Computed values

A nearest-neighbor La_{Hf}–S_{O} pair in monoclinic HfO2 was studied in hybrid DFT (HSE06) (remark: the host may rearrange around La_Hf–S_O(+3); a level of La_Hf–S_O may be missing), where its pairing energy (La_{Hf}^{1-} + S_{O}^{4+} -> (La_{Hf}-S_{O})^{3+}, isolated defects minus complex) equals 1.47 eV.